We ran r2SCAN on Cs₄RbF₅ (I4/m) and found that its mean Bader charge (Cs) is 0.89 e, its mean Bader charge (Rb) is 0.89 e and its mean Bader charge (F) is -0.89 e. We ran r2SCAN on Mg₃CrPt₁₂ (P4/mmm) and found that its mean Bader charge (Mg) is 1.66 e, its mean Bader charge (Cr) is 1.21 e and its mean Bader charge (Pt) is -0.52 e. We ran r2SCAN+rVV10 on C₁₆H₁₆CdN₆O₈ (P1̄) and found that its mean Bader charge (Cd) is 1.40 e, its mean Bader charge (C) is 0.40 e, its mean Bader charge (O) is -0.75 e, its mean Bader charge (N) is -0.58 e and its mean Bader charge (H) is 0.10 e. When Cs₃BiF₈ (P6₃mc) is calculated with r2SCAN, the mean Bader charge (Cs) is 0.93 e, the mean Bader charge (Bi) is 3.00 e and the mean Bader charge (F) is -0.72 e. We ran r2SCAN+rVV10 on Tl₄Y₃PaTe₈ (R3̄m) and found that its mean Bader charge (Tl) is 0.49 e, its mean Bader charge (Y) is 1.83 e, its mean Bader charge (Pa) is 1.79 e and its mean Bader charge (Te) is -1.16 e. We ran r2SCAN on La6YMg2 (Fmmm) and found that its mean Bader charge (La) is 0.25 e, its mean Bader charge (Y) is -0.15 e and its mean Bader charge (Mg) is -0.68 e. We ran r2SCAN+rVV10 on C₁₇H₁₅NO₅ (P1̄) and found that its mean Bader charge (C) is 0.19 e, its mean Bader charge (H) is 0.07 e, its mean Bader charge (O) is -0.91 e and its mean Bader charge (N) is 0.31 e. When La₅Ag₃ (P4/mmm) is calculated with r2SCAN, the mean Bader charge (La) is 0.84 e and the mean Bader charge (Ag) is -1.40 e. When Ta₃V₄Sn (P4/mmm) is calculated with r2SCAN, the mean Bader charge (Ta) is -0.15 e, the mean Bader charge (V) is 0.34 e and the mean Bader charge (Sn) is -0.91 e. We ran r2SCAN on ScMg₂Ge (P4/mmm) and found that its mean Bader charge (Sc) is 1.23 e and its mean Bader charge (Ge) is -2.73 e. We ran r2SCAN+rVV10 on Hg(PF₆)Cl (C2) and found that its mean Bader charge (Hg) is 1.16 e, its mean Bader charge (P) is 3.99 e, its mean Bader charge (Cl) is -0.29 e and its mean Bader charge (F) is -0.81 e. When La₁₀S₁₉ (P4₂/n) is calculated with r2SCAN, the mean Bader charge (La) is 1.92 e and the mean Bader charge (S) is -1.01 e.